Simulation summary

According to r2SCAN+D3(BJ), a sheet of ZrTiI4 (space group Cm) (2 layers) has an energy of cleavage of 0.28 J/m2.
At the r2SCAN+D3(BJ) level, a sheet of Ga2SeS (space group Pm) (1 layer) shows an energy of cleavage of 0.27 J/m2.